Computed values

crystal, system, theory, remark, "Fermi level, counted upwards from the conduction band minimum, at which the ion takes two electrons and parts into a neutral O vacancy and a distant ion (charge +1) [eV]"
"fluorine incorporated in place of oxygen in an amorphous oxide of In, Ga and Zn in the atomic ratio 1:3:2", "on the oxygen site formerly bound to gallium at 1.79 Å, zinc at 1.94 and 2.10 Å and indium at 2.41 Å", DFT-r2SCAN, a learned potential made the glass; not checked against measurements; one site in one model, 0.21
substitutional Cl on the O site in amorphous In-Ga-O (In:Ga = 1:1), "at an O site with original Ga–O bond lengths of 1.85, 1.88 and 2.04 Å", DD-PBE0, a learned potential made the glass; not checked against measurements; one site in one model, 0.20
F on O's site in amorphous In-Zn oxide (In:Zn = 2:1), "at an O site originally bonded to Zn at 1.98 Å, In at 2.12 Å, In at 2.12 Å, In at 2.59 Å", HSE06 (relaxed in HSE06), a learned potential made the glass; not checked against measurements; one site in one model, 1.32
F on O's site in amorphous Ga-Zn oxide (Ga:Zn = 1:1), "at an O site originally bonded to Ga at 1.83 Å, Zn at 1.97 Å, Zn at 2.07 Å, Zn at 2.31 Å", DFT-r2SCAN, a learned potential made the glass; not checked against measurements; one site in one model, 0.24
Cl_O in a-In2O3, "O site, d(O–In) = 2.05, 2.11, 2.20, 2.23 Å in the pristine structure", DFT-r2SCAN, a learned potential made the glass; not checked against measurements; one site in one model, 0.73
substitutional Cl on the O site in amorphous In-Zn-O (In:Zn = 1:3), "on O site, pre-defect bond distances 2.02 Å to Zn and 2.11/2.11/2.45 Å to In", DFT-HSE06, a learned potential made the glass; not checked against measurements; one site in one model, 0.72
F on O's site in amorphous In-Ga-Zn oxide (In:Ga:Zn = 1:4:1), "at an O site originally bonded to Ga at 1.81 Å, Ga at 1.91 Å, In at 2.12 Å", DD-PBE0, a learned potential made the glass; not checked against measurements; one site in one model, 0.16
"fluorine incorporated in place of oxygen in an amorphous oxide of In, Ga and Zn in the atomic ratio 4:2:3", "on O site, pre-defect bond distances 2.08 Å to Zn and 2.11/2.18/2.21 Å to In", DD-PBE0, a learned potential made the glass; not checked against measurements; one site in one model, 0.28
Cl_O in a-InGaZnO4, "O site with Ga–O = 1.83 Å and Zn–O = 1.93, 1.96 Å before defect formation", DFT-HSE06, a learned potential made the glass; not checked against measurements; one site in one model; includes a lasting rearrangement of the glass, 1.20
"fluorine incorporated in place of oxygen in an amorphous oxide of In, Ga and Zn in the atomic ratio 1:3:6", site-averaged value, HISS, "a learned potential made the glass; not checked against measurements; some of the neutral vacancies are shallow in r2SCAN, and may ionise in a larger cell", 0.02
F on O's site in amorphous In-Ga-Zn oxide (In:Ga:Zn = 3:1:1), "at an O site originally bonded to In at 2.10 Å, In at 2.18 Å, In at 2.23 Å, In at 2.40 Å", HISS, a learned potential made the glass; not checked against measurements; one site in one model; includes a lasting rearrangement of the glass, 0.55
"chlorine incorporated in place of oxygen in an amorphous oxide of In, Ga and Zn in the atomic ratio 4:1:1", "on O site, pre-defect bond distances 2.02 Å to Zn and 2.16/2.16/2.39 Å to In", DFT-r2SCAN, a learned potential made the glass; not checked against measurements; one site in one model, 0.94
Cl on O's site in amorphous In-Ga-Zn oxide (In:Ga:Zn = 2:1:2), "at an O site originally bonded to Ga at 1.94 Å, Zn at 1.98 Å, Zn at 1.99 Å, In at 2.22 Å", DD-PBE0, a learned potential made the glass; not checked against measurements; one site in one model, 0.53
"fluorine incorporated in place of oxygen in an amorphous oxide of In, Ga and Zn in the atomic ratio 5:1:3", at an O site with original Zn–O bonds of 1.91 and 1.98 Å and In–O bonds of 2.29 and 2.50 Å, HISS, a learned potential made the glass; not checked against measurements; one site in one model; includes a lasting rearrangement of the glass, 1.08
"fluorine incorporated in place of oxygen in an amorphous oxide of In, Ga and Zn in the atomic ratio 3:2:1", "at an O site with original In–O bond lengths of 2.08, 2.13 and 2.27 Å", HSE06 (relaxed in HSE06), a learned potential made the glass; not checked against measurements; one site in one model, 0.60
substitutional F on the O site in amorphous In-Zn-O (In:Zn = 1:1), "O site, d(O–In) = 2.10, 2.14, 2.17, 2.18 Å in the pristine structure", HISS, a learned potential made the glass; not checked against measurements; one site in one model, 0.36
substitutional F on the O site in amorphous Ga-Zn-O (Ga:Zn = 1:5), "O site, d(O–Zn) = 1.93, 1.95, 1.95, 2.02 Å in the pristine structure", HSE06 (relaxed in HSE06), a learned potential made the glass; not checked against measurements; one site in one model, -0.09
substitutional F on the O site in amorphous Ga-Zn-O (Ga:Zn = 1:2), "3-fold O site, pre-defect distances 1.86/1.88 Å to Ga and 1.96 Å to Zn", HSE06 (relaxed in HSE06), a learned potential made the glass; not checked against measurements; one site in one model, 0.16
F on O's site in amorphous In-Ga-Zn oxide (In:Ga:Zn = 3:1:2), "at an O site originally bonded to In at 2.09 Å, In at 2.10 Å, In at 2.15 Å", HSE06 (relaxed in HSE06), a learned potential made the glass; not checked against measurements; one site in one model, 0.75
Cl on O's site in amorphous In-Ga-Zn oxide (In:Ga:Zn = 1:1:4), "at an O site originally bonded to Ga at 1.84 Å, Zn at 1.99 Å, In at 2.18 Å, Zn at 2.25 Å", DFT-r2SCAN, a learned potential made the glass; not checked against measurements; one site in one model, 0.33
F on O's site in amorphous In-Ga oxide (In:Ga = 3:1), "at an O site originally bonded to In at 2.14 Å, In at 2.19 Å, In at 2.28 Å", DFT-HSE06, a learned potential made the glass; not checked against measurements; one site in one model, 0.97
substitutional F on the O site in amorphous Ga-Zn-O (Ga:Zn = 2:1), "at an O site with original Ga–O bond lengths of 1.86, 1.92 and 2.02 Å", HSE06 (relaxed in HSE06), a learned potential made the glass; not checked against measurements; one site in one model, 0.27